Mg5Pt4Sn in #123; r2SCAN meta-GGA; mean Bader basin volume (Mg): 5.5 Å³; mean Bader basin volume (Pt): 27.2 Å³; mean Bader basin volume (Sn): 33.1 Å³
Cl6KUV in #163; r²SCAN+U+rVV10; mean Bader basin volume (K): 21.4 Å³; mean Bader basin volume (U): 21.9 Å³; mean Bader basin volume (V): 11.5 Å³; mean Bader basin volume (Cl): 34.0 Å³
BiIrO6Pd in #102; r2SCAN meta-GGA; mean Bader basin volume (Bi): 14.2 Å³; mean Bader basin volume (Pd): 12.1 Å³; mean Bader basin volume (Ir): 12.0 Å³; mean Bader basin volume (O): 11.8 Å³
CrF5K2O in #63; r²SCAN+U; mean Bader basin volume (K): 18.7 Å³; mean Bader basin volume (Cr): 6.0 Å³; mean Bader basin volume (O): 16.0 Å³; mean Bader basin volume (F): 14.9 Å³
K2Na3O10P3 in #15; r2SCAN meta-GGA; mean Bader basin volume (K): 19.1 Å³; mean Bader basin volume (Na): 8.9 Å³; mean Bader basin volume (P): 2.9 Å³; mean Bader basin volume (O): 17.6 Å³
Fe19O48Si12 in #2; r²SCAN+U; mean Bader basin volume (Fe): 8.9 Å³; mean Bader basin volume (Si): 2.8 Å³; mean Bader basin volume (O): 13.9 Å³
NiGa2SnO6 in R3; r²SCAN+U; mean Bader basin volume (Ni): 8.9 Å³; mean Bader basin volume (Ga): 7.3 Å³; mean Bader basin volume (Sn): 10.0 Å³; mean Bader basin volume (O): 11.7 Å³
AuMg2Zn6 in #12; r2SCAN meta-GGA; mean Bader basin volume (Mg): 6.6 Å³; mean Bader basin volume (Au): 33.1 Å³; mean Bader basin volume (Zn): 16.6 Å³
Co2TeY5 in #140; r2SCAN meta-GGA; mean Bader basin volume (Y): 19.6 Å³; mean Bader basin volume (Co): 29.8 Å³; mean Bader basin volume (Te): 40.2 Å³
BrCaHO in #186; r2SCAN meta-GGA; mean Bader basin volume (Ca): 13.0 Å³; mean Bader basin volume (O): 18.3 Å³; mean Bader basin volume (H): 2.4 Å³; mean Bader basin volume (Br): 35.6 Å³
TiV2 in I4/mmm; r2SCAN meta-GGA; mean Bader basin volume (Ti): 12.7 Å³; mean Bader basin volume (V): 16.8 Å³
Bi3O5 in C2/m; r2SCAN meta-GGA; mean Bader basin volume (Bi): 19.0 Å³; mean Bader basin volume (O): 14.6 Å³
Br6CdCsRu in #5; r²SCAN+rVV10; mean Bader basin volume (Cs): 39.6 Å³; mean Bader basin volume (Cd): 17.1 Å³; mean Bader basin volume (Ru): 14.8 Å³; mean Bader basin volume (Br): 36.4 Å³
Au4Zn3Zr2 in #12; r2SCAN meta-GGA; mean Bader basin volume (Zr): 13.9 Å³; mean Bader basin volume (Au): 22.4 Å³; mean Bader basin volume (Zn): 13.5 Å³
Ga3NbPd12 in #123; r2SCAN meta-GGA; mean Bader basin volume (Nb): 12.4 Å³; mean Bader basin volume (Pd): 15.7 Å³; mean Bader basin volume (Ga): 12.2 Å³
AlBa3O5 in #140; r2SCAN meta-GGA; mean Bader basin volume (Ba): 22.9 Å³; mean Bader basin volume (Al): 3.5 Å³; mean Bader basin volume (O): 16.0 Å³
In3Ni2Zr3 in #189; r2SCAN meta-GGA; mean Bader basin volume (Zr): 15.3 Å³; mean Bader basin volume (Ni): 18.1 Å³; mean Bader basin volume (In): 23.5 Å³
AgSeTe2Y4 in #10; r²SCAN+rVV10; mean Bader basin volume (Ag): 35.9 Å³; mean Bader basin volume (Y): 16.9 Å³; mean Bader basin volume (Te): 40.0 Å³; mean Bader basin volume (Se): 32.6 Å³
Mg3Sn6Y in #11; r2SCAN meta-GGA; mean Bader basin volume (Y): 18.6 Å³; mean Bader basin volume (Mg): 8.0 Å³; mean Bader basin volume (Sn): 35.3 Å³
BrFr2N2 in #12; r²SCAN+rVV10; mean Bader basin volume (Fr): 39.3 Å³; mean Bader basin volume (N): 17.2 Å³; mean Bader basin volume (Br): 40.3 Å³
MnPd3Au2 in Cmmm; r2SCAN meta-GGA; mean Bader basin volume (Mn): 11.0 Å³; mean Bader basin volume (Pd): 16.0 Å³; mean Bader basin volume (Au): 17.7 Å³
CrAs in P63/mmc; r2SCAN meta-GGA; mean Bader basin volume (Cr): 11.0 Å³; mean Bader basin volume (As): 22.4 Å³
Au2Ba8PtRh in #10; r2SCAN meta-GGA; mean Bader basin volume (Ba): 42.8 Å³; mean Bader basin volume (Rh): 47.7 Å³; mean Bader basin volume (Pt): 49.1 Å³; mean Bader basin volume (Au): 53.8 Å³
Ni2Sc2Zn3 in #12; r2SCAN meta-GGA; mean Bader basin volume (Sc): 11.4 Å³; mean Bader basin volume (Ni): 17.1 Å³; mean Bader basin volume (Zn): 16.2 Å³